Simulation summary

Within DFT (r2SCAN), a Ge–vacancy defect pair (Ge(Si)–V(C)) in 4H-SiC (Si_h–C_k site pair, total magnetization 0 μ_B (q = +2) and 1 μ_B (q = +1)) (remark: this method missed its lab check) is found to have a (2+/+) defect level above the top of the valence band of 1.19 eV and a (2+/+) defect level below the bottom of the conduction band of 1.42 eV.
A Br substitutional on O in ordered Hf0.5Zr0.5O2 in #2 (ordered alloy, Wyckoff 2i, site environment 1 Hf + 2 Zr + 1 O, d_avg = 2.20 Å) was studied in hybrid DFT (HSE06) (remark: the host's gap may be too narrow; this method missed its lab check), where its (3+/+) defect level above the top of the valence band equals 1.02 eV and its (3+/+) defect level below the bottom of the conduction band equals 4.43 eV.
Within hybrid DFT (HSE06), a substitutional Tc atom in diamond (C) (μ_tot(q = 0) = 1 μB, μ_tot(q = -1) = 0 μB) is found to have a (0/-) defect level above the top of the valence band of 2.97 eV and a (0/-) defect level below the bottom of the conduction band of 2.32 eV.
Within DD-r2SCAN, a vacancy–H defect pair (V(Ga)–H(i)) in beta-Ga2O3 in #12 (Ga sublattice position coordinated by 4 O atoms, mean separation 1.84 Å, total spin magnetization 1 μB (charge state -1), 0 μB (charge state -2), metastable state of the -1 defect) is found to have a (-/2-) defect level above the top of the valence band of 2.33 eV and a (-/2-) defect level below the bottom of the conduction band of 3.21 eV.
Within hybrid DFT (HSE06), a Mg–Si defect pair (Mg(Al)–Si(Al)) in α-Al2O3 (minimum-energy configuration at every charge state) (remark: the pair may not be bound; its two charges lie on unlike sites or axes; not checked against measurements) is found to have a (0/2-) defect level above the top of the valence band of 7.38 eV, a d(ET − EV)/dp, 0/-2 level of 41 meV/GPa and a pressure derivative of the (0/-2) level depth below the conduction-band minimum of 10 meV/GPa.
An Al–Si defect pair (Al(Si)–Si(N)) in β-Si3N4 (N sublattice position coordinated by 3 Si atoms, mean separation 1.73 Å, total spin magnetization 0 μB (charge state 0), 1 μB (charge state -1), metastable state of the -1 defect) was studied in DD-r2SCAN (remark: one charge is never the lowest (negative U); the pair isn't bound at some charges), where its (0/-) defect level above the top of the valence band equals 4.77 eV and its (0/-) defect level below the bottom of the conduction band equals 2.18 eV.
Within r2SCAN with HSE06 band edges, K on Ce's site in ceria (CeO2) in Fm-3m (remark: r2SCAN misplaces the host's 4f levels; the host's gap may be too narrow; the carriers probably lie mostly on the host's atoms) is found to have a (+/-) defect level above the top of the valence band of 1.09 eV, a (+/-) defect level below the bottom of the conduction band of 2.54 eV, a (-/3-) defect level above the top of the valence band of 1.18 eV and a (-/3-) defect level below the bottom of the conduction band of 2.45 eV.
Within hybrid DFT (HSE06), Fe on Ga's site next to Mg on Ga's site in wurtzite GaN in P63mc (in its lowest form at each charge) (remark: not checked against measurements) is found to have a (0/-) defect level above the top of the valence band of 0.59 eV, a d(ET − EV)/dp, 0/-1 level of 7 meV/GPa and a pressure derivative of the (0/-1) level depth below the conduction-band minimum of 31 meV/GPa.